DFT results

| formula | symmetry | functional | remark | alloy formation enthalpy from the C2/m parent compounds Zr4Zn2O and Zr4Cd2O [meV/atom] |
|---|---|---|---|---|
| ordered Zr4Zn1.5Cd0.5O | P1, #1 | r2SCAN+D3(BJ)-ATM | doubtful: it includes the strain energy of another functional's geometry | 13.81 |